First-principles data

When cubic Ca3MgS4 (Pm-3m) is calculated with r²SCAN+rVV10, the theoretical density is 2.62 g cm⁻³, the E_hull (compound itself excluded from the hull) is 56 meV per atom and the cohesive energy per atom is 4.83 eV/atom.
When rhombohedral ordered NiGe0.5Si1.5 (R-3m) is calculated with r²SCAN, the theoretical density is 5.58 g cm⁻³, the E_hull (compound itself excluded from the hull) is 55 meV per atom, the cohesive energy per atom is 4.81 eV/atom and the DOS(E_F) is 0.26 per eV per atom.
We ran optB86b-vdW on rhombohedral NiV2F12 (R-3) and found that its theoretical density is 3.50 g cm⁻³ and its E_hull (compound itself excluded from the hull) is -16 meV per atom.
We ran r²SCAN on cubic CaCu3Ti4O12 (Im-3) and found that its theoretical density is 5.06 g cm⁻³, its E_hull (compound itself excluded from the hull) is 11 meV per atom and its cohesive energy per atom is 5.91 eV/atom.
When triclinic Lu3Mg2GaGe2O12 (P1) is calculated with r²SCAN, the theoretical density is 7.87 g cm⁻³, the E_hull (compound itself excluded from the hull) is 68 meV per atom and the cohesive energy per atom is 5.91 eV/atom.
We ran r²SCAN on tetragonal Ni3P (I-4) and found that its theoretical density is 8.08 g cm⁻³, its E_hull (compound itself excluded from the hull) is -16 meV per atom, its cohesive energy per atom is 4.77 eV/atom and its DOS(E_F) is 0.53 per eV per atom. When it is measured, the density is 7.66 g/cm³ (X-ray).
When hexagonal KNb2Cl9 (P6_3/mmc) is calculated with r²SCAN+rVV10, the theoretical density is 2.52 g cm⁻³, the E_hull (compound itself excluded from the hull) is 49 meV per atom and the cohesive energy per atom is 3.89 eV/atom.
We ran r²SCAN on tetragonal V2Sb (I4/mmm) (without spin polarization) and found that its theoretical density is 7.15 g cm⁻³, its cohesive energy per atom is 4.12 eV/atom and its DOS(E_F) is 0.466 per eV per atom.
When trigonal ReB3 (P-3m1) is calculated with r²SCAN, the theoretical density is 10.80 g cm⁻³, the E_hull (compound itself excluded from the hull) is 35 meV per atom, the cohesive energy per atom is 6.84 eV/atom and the DOS(E_F) is 0.20 per eV per atom.
When rhombohedral Sr3Cd2As2Se2 (R-3m) is calculated with r²SCAN+rVV10, the theoretical density is 5.31 g cm⁻³, the E_hull (compound itself excluded from the hull) is 1 meV per atom and the cohesive energy per atom is 3.72 eV/atom.
When orthorhombic Ta10NbPd (Cmmm) is calculated with r²SCAN, the theoretical density is 15.40 g cm⁻³, the E_hull (compound itself excluded from the hull) is 17 meV per atom, the cohesive energy per atom is 7.57 eV/atom and the DOS(E_F) is 0.86 per eV per atom.
When W2ReRh3 (Pmma) is calculated with r²SCAN, the theoretical density is 16.57 g cm⁻³, the E_hull (compound itself excluded from the hull) is 35 meV per atom, the cohesive energy per atom is 6.81 eV/atom and the DOS(E_F) is 0.55 per eV per atom.